{"compound": "SiF(a) + H(a) → HF(a) + Si(a) on Ru(0001)", "method": "r²SCAN+rVV10//rev-vdW-DF2", "remark": "not checked against measurements", "reaction energy relative to isolated adsorbed species, without coadsorbate interactions [eV]": 2.19}
{"compound": "the reaction CH3C(CH)NC(CH3)NC(CH2)CH2* + O* → CH3C(C)NC(CH3)NC(CH2)CH2* + OH* on Cu(111)", "method": "optB88-vdW//rev-vdW-DF2", "remark": "not checked against measurements", "reaction energy relative to isolated adsorbed species, without coadsorbate interactions [eV]": 0.50}
{"compound": "Si36N22C28H54 model of a-SiCN:H at 39 at% H", "system": "reaction Si-N + NH3 → Si-NH2 + H-N of one molecule with one Si-N bond, for one typical Si–N bond of length 1.77 Å, Si bound to 1 N and 3 C, departing N bound to 3 Si, Si–N–Si angles of 113° and 119° to this bond", "method": "rev-vdW-DF2 on r²SCAN+rVV10 geometries", "remark": "the same calculation in r2SCAN+rVV10 missed its lab check on reaction energies; the glass is a bond-switching model", "reaction energy ΔE referenced to the isolated molecule and the bare glass, negative if favorable [eV]": 1.18}
{"compound": "the reaction Ta(NH)Cl4* → TaCl4* + NH* on N-terminated ε-TaN(10-11)", "method": "r²SCAN+rVV10//rev-vdW-DF2", "remark": "this method puts whole depositions too far uphill; a bond is so stretched that an adsorbate may be little more than its pieces", "reaction energy relative to isolated adsorbed species, without coadsorbate interactions [eV]": -0.65}
{"compound": "surface decomposition of MoO2I2* to MoOI2* + O* on the Si termination of tetragonal-phase MoSi2(112)", "method": "RPBE//rev-vdW-DF2", "remark": "this method puts whole depositions too far uphill; the surface itself rearranges", "reaction energy relative to isolated adsorbed species, without coadsorbate interactions [eV]": -0.73}
{"compound": "Si(100) (2×1) reconstructed surface with every dimer atom capped by one H", "system": "reaction SiHCl3 → SiHCl2* + Cl* (opening one of the surface's Si-Si bonds), surface cell area 1.18 nm²", "method": "r²SCAN+rVV10", "remark": "not checked against measurements", "ΔE_rxn (separated reactants → adsorbed products) [eV]": 0.01}
{"compound": "amorphous SiO2 with 4.1 OH per 100 Å² of surface", "system": "reaction [C2H3O2]* + TiCl4 → Cl* + [C2H3O2]TiCl3 at a full inhibitor layer of acetic acid (bound by AcOH + OH* → C2H3O2* + H2O; 3.4 per nm²), surface cell area 1.45 nm²", "method": "ωB97M-V//r²SCAN+rVV10", "remark": "not checked against measurements; one patch of a glass that a learned potential made; the separated products may be too high; the slab has a lower form", "ΔE, separated reactants → separated products [eV]": 0.32}
{"compound": "surface reaction CHNC_ads → CH_ads + CN_ads over Rh(111)", "method": "rev-vdW-DF2", "remark": "not checked against measurements", "reaction energy relative to isolated adsorbed species, without coadsorbate interactions [eV]": -0.68}
{"compound": "reaction MeCpH* → (MeCp)* + H* on Pt(111)", "system": "MeCpH: 1-methylcyclopentadiene", "method": "rev-vdW-DF2", "remark": "not checked against measurements", "reaction energy relative to isolated adsorbed species, without coadsorbate interactions [eV]": -0.16}
{"compound": "Si0.5Ge0.5(100)-(2×1), with one F on each dimer atom", "system": "etch step (*Ge)2(*SiF)GeF + F2(g) → (*Ge)(*SiF)GeF2 + *GeF (F2 breaking the Ge-Ge back bond), 1.22 nm² cell", "method": "ωB97M-V//r²SCAN+rVV10", "remark": "not checked against measurements; one random arrangement of the alloy", "reaction energy from the separated reactants to the product [eV]": -5.83}
{"compound": "amorphous HfO2 with 6.7 OH per 100 Å² of surface", "system": "reaction O-H* + benzaldehyde → O-(benzaldehyde·H)*, surface cell area 1.19 nm²", "method": "ωB97M-V//r²SCAN+rVV10", "remark": "not checked against measurements; one patch of a glass that a learned potential made", "ΔE_rxn (separated reactants → adsorbed products) [eV]": -0.85}
{"compound": "bare Mo(110) slab", "system": "reaction MoO2(acac)2 → MoO(acac)2* + O* (MoO2(acac)2 = bis(acetylacetonato)dioxomolybdenum), surface cell area 1.54 nm²", "method": "RPBE//r²SCAN+rVV10", "remark": "not checked against measurements; a structure isn't fully relaxed; other bonds change too", "annealed-surface reaction energy, separated reactants to adsorbed products [eV]": -3.19}
{"compound": "bare W(110) slab", "system": "reaction [S]* + Hf(MeCp)2Me(OMe) → Me* + [S]Hf(MeCp)2(OMe)* (Hf(MeCp)2Me(OMe) = methoxo(methyl)bis(methylcyclopentadienyl)hafnium) at a full inhibitor layer of butanethiol (bound by BuSH → C4H9* + S* + ½ H2; 2.7 per nm²), surface cell area 1.48 nm²", "method": "rev-vdW-DF2//r²SCAN+rVV10", "remark": "not checked against measurements", "ΔE_rxn (separated reactants → adsorbed products) [eV]": 0.58, "ΔE, separated reactants → separated products [eV]": 3.62}
{"compound": "surface reaction HCOOH_ads → HCOO_ads + H_ads on single-crystal Ir(111)", "method": "r²SCAN+rVV10//rev-vdW-DF2", "remark": "not checked against measurements", "reaction energy relative to isolated adsorbed species, without coadsorbate interactions [eV]": -0.78}
{"compound": "amorphous silicon nitride with excess silicon and 13 at.% incorporated H (SiN:H, simulated as Si52N56H16)", "system": "reaction Si-N + H2O → Si-OH + H-N of one molecule with one Si-N bond, at one 1.75 Å bond picked for a low transition state, with the attacked Si bonded to 3 N and 1 Si, and the leaving N to 1 H and 2 Si at angles of 109° and 123° to the bond", "method": "r²SCAN+rVV10", "remark": "this method missed its lab check on reaction energies; the glass is a bond-switching model; the attacked bond doesn't fully break", "reaction energy ΔE referenced to the isolated molecule and the bare glass, negative if favorable [eV]": -1.14}
{"compound": "hydrogen transfer from adsorbed SiH2I to the Si-terminated TiSi(210) surface (b < c < a setting) to form adsorbed SiHI", "method": "rev-vdW-DF2", "remark": "not checked against measurements", "reaction energy relative to isolated adsorbed species, without coadsorbate interactions [eV]": 0.04}
{"compound": "dissociation of SiIN(C(CH3)(NCH(CH3)2))(CH(CH3)2)* into iPr-amd* and SiI* on Si-terminated NiSi2(111)", "system": "iPr-amd: N,N'-diisopropylacetamidinate", "method": "optB88-vdW//rev-vdW-DF2", "remark": "not checked against measurements", "reaction energy relative to isolated adsorbed species, without coadsorbate interactions [eV]": -0.10}
{"compound": "reaction iPr-amd* → CH3CH(CH2)NC(CH3)NCH(CH3)CH3* + H* on Al/Co-terminated CoAl(110)", "system": "iPr-amd: N,N'-diisopropylacetamidinate", "method": "rev-vdW-DF2", "remark": "not checked against measurements", "reaction energy relative to isolated adsorbed species, without coadsorbate interactions [eV]": -0.71}
{"compound": "Al(CH3CH(CH2)CH3)2(Cp)* → Al(CH3CH(CH2)CH3)(Cp)* + CH3CH(CH2)CH3* on the Al/Sc-terminated Al3Sc(111) surface", "method": "rev-vdW-DF2", "remark": "this method puts whole depositions too far uphill", "reaction energy relative to isolated adsorbed species, without coadsorbate interactions [eV]": -0.16}
{"compound": "reaction Al(dmap)I* → Al(dmap)* + I* on Al-terminated θ-CuAl2(001)", "system": "dmap: 1-dimethylamino-2-propoxide", "method": "optB88-vdW//rev-vdW-DF2", "remark": "this method puts whole depositions too far uphill", "reaction energy relative to isolated adsorbed species, without coadsorbate interactions [eV]": 0.41}
{"compound": "the reaction CH2NH* → CHNH* + H* on Al-terminated RuAl(100)", "method": "RPBE//rev-vdW-DF2", "remark": "not checked against measurements", "reaction energy relative to isolated adsorbed species, without coadsorbate interactions [eV]": 0.18}
{"compound": "H-covered Si(001)-2×1, strained by +1.5% in its plane", "system": "reaction C (second layer) + Si (top layer) → C (top layer) + Si (second layer) (direct exchange between the top two layers; the two bonded atoms swap places directly, with no adatom or vacancy to help), 2.44 nm² cell", "method": "HSE06-D3(BJ)//r²SCAN+rVV10 with a ωB97M-V cluster correction", "remark": "not checked against measurements", "energy of the products relative to the reactants [eV]": -0.49}
{"compound": "MoOCl4(a) + H(a) → MoOCl3(a) + HCl(a) step on a β-Mo2N(001) slab with both Mo and N in the terminating layer", "method": "optB88-vdW//rev-vdW-DF2", "remark": "this method puts whole depositions too far uphill", "reaction energy relative to isolated adsorbed species, without coadsorbate interactions [eV]": 0.99}
{"compound": "the reaction AlCl2* → AlCl* + Cl* on Al-terminated Al3Ta(110)", "method": "r²SCAN+rVV10//rev-vdW-DF2", "remark": "this method puts whole depositions too far uphill", "reaction energy relative to isolated adsorbed species, without coadsorbate interactions [eV]": 0.61}